DFT results

With r2SCAN, we obtain for Ti2Se [C2/m] a log moment slope with log volume of 4.92 and a hydrostatic bulk modulus of 80.9 GPa. Calculations on Fe2Pd6Au [C2/m] with r2SCAN yield a log moment slope with log volume of 0.11 and a hydrostatic bulk modulus of 178 GPa. With r2SCAN+U, we obtain for MgW4O12 [P-42m] a log moment slope with log volume of 0.94 and a hydrostatic bulk modulus of 172 GPa. With r2SCAN+U, we obtain for BaLaFe2O6 [P4/mmm] a log moment slope with log volume of 0.11 and a hydrostatic bulk modulus of 173 GPa. With r2SCAN, we obtain for Hf3Co2Pd [P4/mmm] a log moment slope with log volume of 1.59 and a hydrostatic bulk modulus of 152 GPa. Calculations on Ni9Cu2Ga [P4/mmm] with r2SCAN yield a log moment slope with log volume of 1.12 and a hydrostatic bulk modulus of 204 GPa. With r2SCAN, we obtain for Mg3TiZn8 [P3m1] a log moment slope with log volume of 2.01 and a hydrostatic bulk modulus of 82.8 GPa. Calculations on Rb4Ag3F10 [I4/mmm] with r2SCAN yield a log moment slope with log volume of 1.36 and a hydrostatic bulk modulus of 53.9 GPa.